We ran r2SCAN on HSE06 geometries on the Ge-H pair (Ge_Al–Hᵢ) in AlN (charge -1, spin 1/2, about Cs symmetry, nucleus: N with 3 Al at 1.85 to 1.89 Å and 1 Ge at 2.01 Å, 2.01 Å from the atom with the most spin, mean of 2 alike) (remark: this charge is never the stable one; in a test radical the isotropic part was over 25% off the all-electron value) and found that its a_iso(¹⁴N) is 40.9 MHz and its nitrogen-14 anisotropic hyperfine parameter (A∥ − a)/2 is 4.57 MHz. We ran DD-PBE0 on HSE06 geometries on Al on B's site next to N on B's site in h-BN (P63/mmc) (at the measured lattice, charge -1, spin 1/2, about C1 symmetry, nucleus: N with 3 B at 1.44 to 1.50 Å, 1.5 Å from the atom with the most spin) (remark: this charge is never the stable one; a lower, rearranged state exists) and found that its a_iso(¹⁴N) is 25.5 MHz, its nitrogen-14 anisotropic hyperfine parameter (A∥ − a)/2 is 4.07 MHz, its ¹⁴N quadrupole coupling constant e²qQ/h is 0.76 MHz and its local spin population from Voronoi analysis is 0.083 electrons.